Computed values

ωB97M-V//ωB97X-D3(BJ) predicts that gaseous InCpMe (name: (cyclopentadienyl)(methyl)indium) has an In 5s character of the excess-electron orbital in the rearranged anion of 34 %, a C 2p character of the excess-electron orbital in the rearranged anion of 30 %, an In 5p character of the excess-electron orbital in the rearranged anion of 24 %, a C 2s character of the excess-electron orbital in the rearranged anion of 4 %, an excess-electron MO character beyond the occupied free-atom AO shells in the rearranged anion of 4 % and an RMS radius of the excess-electron orbital in the rearranged anion of 2.2 angstrom.